Calculated properties

At the mBEEF level, a (100)-oriented C1 Ge1 Y3 surface (space group Cmcm, no. 63) (slab thickness = 3.7 Å) (remark: doubtful: the cells may differ in a second way, such as a distortion that only some of them made, so their differences needn't come from the stated change) shows an E_vac − EF of 2.72 eV. According to PBEsol, a (100)-oriented Co1 Ir2 Zn1 surface (space group I-4m2, no. 119) (slab thickness = 7.4 Å) (remark: doubtful) has an E_vac − EF of 5.13 eV.